{"formula": "Ga2SeS", "sg": "P3m1, trigonal", "case": "+2% uniaxial strain along [11-20]", "xc": "PBE+D3(BJ)", "electron band mass [mₑ]": 0.16}
{"formula": "Ba3SrO4", "sg": "Pm-3m, cubic", "xc": "optB88-vdW", "electron band mass [mₑ]": 0.49}
{"formula": "Mg2CdCaSe4", "sg": "Cm, monoclinic", "case": "+2% biaxial strain in the (001) plane", "xc": "GLLB-SC", "electron band mass [mₑ]": 0.24}
{"formula": "Al3P2N", "sg": "Cmc2_1, orthorhombic", "xc": "GGA-PBEsol", "electron band mass [mₑ]": 0.35}
{"formula": "CdZn3Te4", "sg": "P3m1, trigonal", "xc": "optB88-vdW", "electron band mass [mₑ]": 0.06}
{"formula": "Ni2Cl3Br", "sg": "C2/m", "case": "+2% biaxial strain in the (001) plane", "xc": "rev-vdW-DF2", "remark": "doubtful", "electron band mass [mₑ]": 1.20}
{"formula": "HfTi2SiO8", "sg": "Pm, monoclinic", "case": "+3% uniaxial strain along [010]", "xc": "GLLB-SC", "electron band mass [mₑ]": 1.68}
{"formula": "AlGaO3", "sg": "R3c", "xc": "DFT-LDA", "electron band mass [mₑ]": 0.33}
{"formula": "MgCd2Zn2Te5", "sg": "Imm2, orthorhombic", "case": "+2% biaxial strain in the (001) plane", "xc": "rSCAN", "electron band mass [mₑ]": 0.12}
{"formula": "La4Y2O9", "sg": "C2/m, monoclinic", "case": "-2.25% biaxial strain in the (001) plane, other dimensions held", "xc": "GGA-PBEsol", "electron band mass [mₑ]": 1.24}
{"formula": "lutetium orthotantalate", "sg": "P-4m2, tetragonal", "xc": "GGA-PBEsol", "remark": "doubtful", "electron band mass [mₑ]": 0.65}
{"formula": "GeSi3O8", "sg": "C2/m, monoclinic", "xc": "r²SCAN", "electron band mass [mₑ]": 0.47}